WC gives SiMo4Ge7 in Pm (+1% biaxial strain in the (001) plane) a N(E) within ~0.4 eV of E_F of 0.141 states/eV per atom.
WC predicts that Zr4CoNi3Si4 in Pm has a N(E) within ~0.4 eV of E_F of 0.581 states/eV per atom.
r²SCAN gives Pt3Ir5Si4 in P3m1 (on the lattice of Pt3Ni5Si4) a N(E) within ~0.4 eV of E_F of 0.376 states/eV per atom.
GGA-PBEsol predicts that InLiO in P4/mmm has a N(E) within ~0.4 eV of E_F of 0.164 states/eV per atom and a highest Γ-point phonon frequency of the simulation cell of 423.8 1/cm.
r2SCAN+rVV10 gives SnPt3SSe7 in P3m1 ((0001) in-plane biaxial strain of +2.4%, no out-of-plane cell relaxation) a N(E) within ~0.4 eV of E_F of 0.174 states/eV per atom.
LDA gives InCu3O2 in Cmme (remark: doubtful: it relaxed to a cell whose proportions differ from the given one's by over 8%) a N(E) within ~0.4 eV of E_F of 0.239 states/eV per atom.
GGA-PBE gives HfVN2 in P4/mmm (in the ferromagnetic phase) a N(E) within ~0.4 eV of E_F of 0.661 states/eV per atom, a DOS spin polarization near E_F of 37.77 % and a maximum local spin moment of 0.995 Bohr magnetons.
RPBE predicts that Hf2Ru5N7 in C2/m has a N(E) within ~0.4 eV of E_F of 0.484 states/eV per atom.